First-principles data

| compound | case | theory | remark | result |
|---|---|---|---|---|
| H interstitial near Si3N4 on both polar faces of Al0.25Ga0.75N | 1.2 Å into the Al0.25Ga0.75N from interface 1, the metal face, (0001), of Al0.25Ga0.75N against Si3N4, bonded to 1 N at charge +1, bonded to 2 Al + 1 Ga at charge -1 | r²SCAN | one site in one model; one charge is only metastable; the H stays a proton, with its electrons on the stack's own atoms; the same calculation in HSE06 missed its lab check | Fermi level position above the Al0.25Ga0.75N VBM where the stable charge state changes between +1 and 0 3.04 eV |
| missing O atom near the interface of an Al2O3 film on Al0.25Ga0.75N(0001) | 2.9 Å from the N-face Al0.25Ga0.75N (000-1) interface (interface 2) into the amorphous Al2O3, bonded to 3 Al | HSE06 | one site in one model; includes a wider rearrangement of the stack; a lower structure may be missing; this method missed its lab check | Fermi level position above the Al0.25Ga0.75N VBM where the stable charge state changes between +2 and 0 1.96 eV; trap level (+2/0) below EC of Al0.25Ga0.75N 1.76 eV; (+2/0) charge transition level above the VBM of amorphous Al2O3 2.76 eV; thermodynamic transition level (+2/0), energy below the conduction band minimum of amorphous Al2O3 2.68 eV |